Computed values

formula  symmetry  system  functional  remark  result
SrIn2S4  Fddd, No. 70  Sr antisite on the In site, Wyckoff position 32h (0.09, 0, 0.95)  r²SCAN+rVV10 with HSE06 band edges  further charges may be stable  number of unpaired electrons per defect of charge +3 0.00; number of unpaired electrons per defect of charge +2 1; number of unpaired electrons per defect of charge +1 0.00; number of unpaired electrons per defect of charge 0 1; number of unpaired electrons per defect of charge -1 0.00
C16H6O8Pb2  C2/m  H vacancy, site 8j at 0.09 0.38 0.72, in equilibrium with the phases into which the crystal would decompose  r²SCAN+rVV10 with HSE06 band edges  -  E_form (E_F at midgap) 2.14 eV
RhTe6I3  R-3c, No. 167  Te vacancy  r²SCAN+rVV10 with HSE06 band edges  further charges may be stable  number of unpaired electrons per defect of charge +2 0.00; number of unpaired electrons per defect of charge +1 1; number of unpaired electrons per defect of charge 0 0.00; number of unpaired electrons per defect of charge -2 0.00
CuIn2PS2  I-4m2, No. 119  In antisite on the Cu site, in the growth limit that most favours this defect  r²SCAN with HSE06 band edges  further charges may be stable  E_form (E_F at midgap) 0.16 eV
AgGaSiS4  I-4, No. 82  substitutional N on the S site  DD-RSH-CAM  -  (0/-) defect level above the top of the valence band 1.40 eV; (0/-) defect level below the bottom of the conduction band 2.88 eV
Mg0.25Zn0.75SiP2  I-42d  random alloy  DFT (r2SCAN)  -  avg. NN spacing (Mg–P) 2.49 Å; avg. NN spacing (Zn–P) 2.38 Å
Eu4OBr6(11-20)  P63mc, No. 186  Br (out of EuBr2) termination above EuBr (out of EuBr2) and Eu2OBr2  r²SCAN+rVV10  -  sphere-integrated magnetisation of the outermost europium atoms 6.70 Bohr magnetons
GdRh3B2  P6/mmm  (10-10) surface, ending in B over 2 Rh  DFT (r2SCAN)  -  work function 5.2 eV
CaLaTi2O6(010)  Pmn21, No. 31  2 O termination above Ca  DFT (r2SCAN)  -  half the trace of the surface stress tensor (tensile positive) 0.4 N/m
Ba2La2Co4O11  Pmmm  (010) surface, ending in Ba2O2 over 2 Co and, on the other side, ending in 2 Co over O  DFT (r2SCAN)  -  average surface energy of the two slab faces 0.96 J m⁻²; isotropic part of the mean tensile surface stress 2.0 N/m
Sr2Si5N8  Pmn21  (010) surface, ending in Si over 2 N, from the bulk band edges  DFT (r2SCAN)  -  electron affinity 0.6 eV
NdB3O6  C2/c, No. 15  substitutional Ge on the B site, Wyckoff site 8f, x = 0.23, y = 0.43, z = 0.08  r²SCAN with HSE06 band edges  further charges may be stable; 4f levels left out  (+/-) defect level above the top of the valence band 3.46 eV; (+/-) defect level below the bottom of the conduction band 3.92 eV
TiV15O24  P1, No. 1  -  r²SCAN+U  -  magnetic moment per atom 0.1 μ_B/atom
Ca8AsP3I4  R-3m  I on As's site  r²SCAN+rVV10 with HSE06 band edges  further charges may be stable  (2+/+) defect level above the top of the valence band 2.09 eV; (2+/+) defect level below the bottom of the conduction band 0.17 eV
CuAl3P2Se2  P-4m2, No. 115  substitutional Mg on the Al site, 2f site at (0.5, 0.5, 0.26)  r²SCAN with HSE06 band edges  -  (0/-) defect level above the top of the valence band 0.18 eV; (0/-) defect level below the bottom of the conduction band 1.73 eV
BaMn2Ge2(101)  I4/mmm, No. 139  a half-occupied layer of Ba termination above Mn  DFT (r2SCAN)  -  sphere-integrated magnetisation of the outermost manganese atoms 4.02 Bohr magnetons
orthorhombic CaGe2O5  -  substitutional Sm on the Ca site  r²SCAN with HSE06 band edges  4f levels left out  (+/0) defect level above the top of the valence band 4.83 eV; (+/0) defect level below the bottom of the conduction band 0.04 eV
Sc4IrZnGa2(10-11)  R-3m, No. 166  a half-occupied layer of Zn termination above Sc  DFT (r2SCAN)  -  surface formation energy 1.4 J m⁻²
HgBeTe2(101)  I-42d, No. 122  a half-occupied layer of Hg termination above Te, from the bulk band edges  hybrid DFT (HSE06)  -  electron affinity 3.6 eV
cubic HfO2(111)  -  O termination above Hf  DFT (r2SCAN)  -  surface formation energy 1.1 J m⁻²
pyrite-type RuS2  Pa-3, No. 205  S vacancy  hybrid DFT (HSE06)  -  (2+/+) defect level above the top of the valence band 0.46 eV; (2+/+) defect level below the bottom of the conduction band 1.27 eV; (+/0) defect level above the top of the valence band 0.64 eV; (+/0) defect level below the bottom of the conduction band 1.10 eV
In2SnO5  Cmcm  In vacancy, in the growth that favours it most  r²SCAN with HSE06 band edges  further charges may be stable  charge-state +2 formation energy (E_F at the VB maximum) 3.46 eV; charge-state +1 formation energy (E_F at the VB maximum) 4.28 eV; charge-state 0 formation energy (E_F at the VB maximum) 5.96 eV; charge-state -1 formation energy (E_F at the VB maximum) 7.80 eV; charge-state -2 formation energy (E_F at the VB maximum) 9.50 eV; charge-state -3 formation energy (E_F at the VB maximum) 12.01 eV
LaNb7O12  P21/c, No. 14  H interstitial  DD-RSH-CAM  -  (+/0) defect level above the top of the valence band 1.18 eV; (+/0) defect level below the bottom of the conduction band 0.04 eV
CaNi2P2(101)  I4/mmm, No. 139  P termination above Ni  DFT (r2SCAN)  -  surface formation energy 1.2 J m⁻²